First-principles data

Formula  System  Functional  Remark  Emission width at 0 K (electron capture at charge +3) [eV]
m-hafnium oxide  La incorporated on the Hf sublattice adjacent to C incorporated on the O sublattice, on the O site with 3 Hf neighbours at a mean 2.08 Å, net spin 0 μB at charge +3 and 1 μB at charge +2  HISS  it has rearranged away from the named sites; such values missed their lab check  0.56